Calculated properties

RPBE//rev-vdW-DF2 predicts that CCO adsorbed on Mo(111) (remark: the same calculation in rev-vdW-DF2 missed its lab check) has a formation energy (against CH4(g), H2O(g) and H2(g)) of 2.26 eV.
RPBE//rev-vdW-DF2 gives Ru(CH3C(O)CHC(CH2)O) on the Ru(10-15) surface (remark: the same calculation in rev-vdW-DF2 missed its lab check) a formation energy (against Ru(s), CH4(g), H2O(g) and H2(g)) of 5.78 eV.
r²SCAN gives interstitial molecular O2 in low-density amorphous InGaZnO4 (ρ = 5.24 g/cm³) (void-adjacent site where it sits as triplet O2 in charge state 0, neither O bonded to a metal, EF at the CBM, relative to O2 gas) (remark: a learned potential made the glass; not checked against measurements, and a related check on crystals missed; without dispersion; one site in one model) a formation energy (charge 0) of 0.00 eV, a formation energy (charge -1) of 0.09 eV and a formation energy (charge -2) of 0.05 eV.
rev-vdW-DF2 gives adsorbed CH3NH on the Si-terminated (011) surface of MnP-type RhSi (axis convention b < a < c) (remark: this method missed its lab check) a formation energy (against CH4(g), NH3(g) and H2(g)) of -0.03 eV.
r2SCAN+rVV10//rev-vdW-DF2 predicts that Ti(NH2)Br on the mixed nitrogen/titanium-terminated TiN (100) surface (remark: the same calculation in rev-vdW-DF2 missed its lab check) has a formation energy (against Ti(s), HBr(g), NH3(g) and H2(g)) of -3.26 eV.
rev-vdW-DF2 predicts that surface-bound CH2CC on aluminum-terminated Al3Ta(110) (remark: this method missed its lab check) has a formation energy (against CH4(g) and H2(g)) of 4.20 eV.
rev-vdW-DF2 gives Mo(CH3NCH2) adsorbed on Mo/N-terminated β-Mo2N(001) (remark: this method missed its lab check) a formation energy (against Mo(s), CH4(g), NH3(g) and H2(g)) of 2.67 eV.
rev-vdW-DF2 predicts that CH2C(CH)OH adsorbed on the Ir (111) facet (remark: this method missed its lab check) has a formation energy (against CH4(g), H2O(g) and H2(g)) of 2.48 eV.
RPBE//rev-vdW-DF2 predicts that Rh(C2H4)2Cp adsorbed on Rh(111) precovered with 1.9 (Cp) per nm² (1.57 nm² cell) (remark: the same calculation in rev-vdW-DF2 missed its lab check on clean surfaces) has a formation energy (against Rh(C2H4)2Cp(g)) of 0.99 eV and a change in adsorption energy from the clean surface (positive if weaker) of 0.72 eV.
optB88-vdW//rev-vdW-DF2 predicts that CHCH2OH adsorbed on the Co (0001) facet (remark: the same calculation in rev-vdW-DF2 missed its lab check) has a formation energy (against CH4(g), H2O(g) and H2(g)) of 2.07 eV.
optB88-vdW//rev-vdW-DF2 predicts that cyclo[CH2CHCHCHCHCH] adsorbed on Si-terminated C49-TiSi2(021) (axes a < c < b) (remark: the same calculation in rev-vdW-DF2 missed its lab check; the surface itself rearranges) has a formation energy (against CH4(g) and H2(g)) of 5.53 eV.
HSE06 predicts that indium on the aluminum site near the interface of a-Al2O3 on a-InGaZn4O7 (5.3 Å into the amorphous Al2O3 from interface 1, at a site bonded to 4 O, Fermi level at the VBM of amorphous InGaZn4O7, against tetragonal In and fcc Al) (remark: one site in one model; a hybrid's energy for a metal is a doubtful reference; not checked against measurements) has a formation energy (charge 0) of 4.36 eV.
optB88-vdW//rev-vdW-DF2 gives CH3C(O)2CHC(CH3)O adsorbed on the Cu (111) facet (remark: the same calculation in rev-vdW-DF2 missed its lab check) a formation energy (against CH4(g), H2O(g) and H2(g)) of 5.69 eV.
HISS gives interstitial oxygen in amorphous indium gallium oxide (In:Ga = 1:2) (site forming a peroxide in charge state 0, one O bonded to Ga (1.95 Å) and In (2.20 Å), the other to Ga (2.02 Å) and In (2.17 Å), Fermi level at the CBM, relative to ½O2) (remark: a learned potential made the glass; not checked against measurements, and a related check on crystals missed; a single hole may be bound too weakly; one site in one model) a formation energy (charge -1) of -0.81 eV.
RPBE//rev-vdW-DF2 predicts that Ni(iPr-amd) adsorbed on Si-terminated NiSi2(111) (iPr-amd: N,N'-diisopropylacetamidinate) (remark: the same calculation in rev-vdW-DF2 missed its lab check) has a formation energy (against Ni(s), CH4(g), NH3(g) and H2(g)) of 7.55 eV.